Calculated properties

Zn4SeS3 in P-43m, O on S's site, an ordered alloy; DD-RSH-CAM; distance between O and its nearest neighbor Zn in the 0 charge state 2.03 Å; off-center displacement of O (charge state 0) 0.00 Å